Ge7C in Pmm2, Al substituting for Ge (site 1 of 5), 1 in 56 by r2SCAN+rVV10 (remark: doubtful: it includes the strain energy of another functional's geometry) -> energy of substitution 0.20 eV
YAgS2, (001) thin film, ~12 Å thick, indexed on the ordered crystal's axes, outermost S replaced by O by GGA-PBEsol -> calculated min. direct gap 0.956 eV
CdI2-type hafnium disulfide, Cu-on-Hf substitution, substituted fraction x = 1/9 by r2SCAN+rVV10 -> unit-cell parameter a 3.614 Å, lattice parameter c 5.781 Å, average nearest-neighbor distance at the 6-coordinate dopant site 2.452 Å, relative variation of the volume per atom -2.580 %
Pd7CuAs2 in I4/mmm, (100) slab, 4.0-Å-thick slab by HSEsol (remark: doubtful) -> N(E) within ~0.2 eV of EF 0.205 states/eV per atom
SrLaCo in Cmcm, (001) slab, 9.8-Å-thick slab by MACE-MPA-0 (machine-learned potential) -> surface energy σ 0.44 J m⁻²
Cs2PtTe2 in C2/m by PET-OMAD-S (machine-learned potential) -> volume 36.9 Å^3/atom
GaAlTeS in P3m1 by rev-vdW-DF2 -> volume 26.2 Å^3/atom
Ti2CoCu3Al2 in Pm, neutral Co-on-Cu antisite defect (next to 3 Al, 2 Co, 2 Cu and 2 Ti), cell size N_atoms = 32 by r2SCAN+rVV10 -> N(E) within ~0.4 eV of EF 0.660 states/eV per atom
La3CuSnS7 in P6_3 by GW (G₀W₀@PBEsol) -> calculated widest DOS gap near the Fermi level EF 2.961 eV, calculated ε(lowest unoccupied) − ε(highest occupied) 2.961 eV
SrMgGe in Pnma, (001) slab, 4.2-Å-thick slab by r²SCAN -> electron affinity (EA) 1.87 eV
PdSnTe4 in P2/m, neutral Sn interstitial, 24-atom cell, from the pure elements by MS0 (remark: doubtful: it includes the strain energy of another functional's geometry) -> E_f 0.73 eV
Nb2IrRh in P4/mmm, Hf-on-Nb substitution, substituted fraction x = 1/16 by r²SCAN -> energy of substitution -0.58 eV
Nb5Mo4 in I4/mmm, (110) slab, 20.4-Å-thick slab by HSE -> calculated bandgap 0.00 eV
Nb6InGa in Pm-3 by MS-B86bl -> volume 17.8 Å^3/atom
FeCoPd2 in I4/mmm by r²SCAN -> unit-cell parameter a 3.792 Å, lattice parameter c 7.471 Å
Ta2Nb9 in C2/m, (001) surface, 6.2 Å film by r²SCAN -> N(E) within ~0.2 eV of EF 0.968 states/eV per atom
BaCaMg in C2/m, La-on-Ca substitution, substituted fraction x = 1/12 by GGA-PBEsol -> energy of substitution 0.48 eV
B19 MoRh in Pmma by PET-OMat-S (machine-learned potential) -> E_f -0.20 eV atom⁻¹
CoAg2Al2 in R3m, (11-20) slab, 8.4-Å-thick slab by GGA-PBEsol -> net spin moment 0.23 μB/atom
Fe5Co2 in R-3m, (10-11) slab, 10.1-Å-thick slab by r²SCAN -> net spin moment 2.48 μB/atom
calcium hexafluorotitanate (CaTiF6), (001) thin film, roughly 8 Å in thickness, outermost F sites occupied by Cl by r²SCAN -> calculated min. direct gap 3.668 eV
RbCrSe2 in P-3m1 by rSCAN -> conduction-band effective mass 0.47 m_e
MgRh2, (10-10) thin film, roughly 13 Å in thickness, outermost Mg sites occupied by In by r²SCAN -> N(E) within ~0.2 eV of EF 0.754 states/eV per atom
AcZn2PN4 in I-42m, neutral N vacancy defect, cell size N_atoms = 32 by N12 (remark: doubtful: the moment doesn't fit the electron count, so bands are partly filled on this k-mesh) -> total spin magnetic moment of the cell 0.702 μ_B, max. atomic spin moment ms 0.053 μ_B
FeCo2Ga in Fm-3m by optPBE-vdW -> N(E) within ~0.4 eV of EF 0.501 states/eV per atom, spin polarization around the Fermi energy -13.52 %, max. atomic spin moment ms 2.728 μ_B
hexagonal perovskite Ba5Nb4O15, In-on-Nb substitution (3-fold site), substituted fraction x = 1/4 by TASK -> calculated widest DOS gap near the Fermi level EF 2.350 eV, calculated ε(lowest unoccupied) − ε(highest occupied) 0.000 eV [measured: undoped Ba5Nb4O15 (layered perovskite, P-3m1): band gap 3.85 eV]
Y5Ga3 in C2/m, neutral Y vacancy defect (site 4 of 4), cell size N_atoms = 32 by DFT-LDA -> N(E) within ~0.4 eV of EF 1.060 states/eV per atom
Pt2PdSi4 in R-3m, neutral Si self-interstitial, cell size N_atoms = 28 by GGA-PBEsol -> N(E) within ~0.4 eV of EF 0.285 states/eV per atom
cadmium sulfide (CdS) in R3m, (11-20) slab, 8.2-Å-thick slab by N12-SX -> calculated min. direct gap 2.890 eV [measured: bulk CdS (wurtzite, P63mc): band gap 2.42 eV (at Γ)]
Fe4Pt in I4/m, (110) slab, 4.6-Å-thick slab by GGA-PBEsol -> N(E) within ~0.2 eV of EF 1.141 states/eV per atom, spin polarization around the Fermi energy -54.70 %, max. atomic spin moment ms 2.917 μ_B
Nb3S4 in P63/m, C substituting for S (4-fold site), 6.25% C by r²SCAN -> unit-cell parameter a 9.711 Å, lattice parameter c 3.373 Å, average nearest-neighbor distance at the 4-coordinate dopant site 2.267 Å, relative variation of the volume per atom -0.018 %
BaCdOSe in P63mc, In substituting for Cd, 1 in 8 by HSE -> calculated ε(lowest unoccupied) − ε(highest occupied) 0.000 eV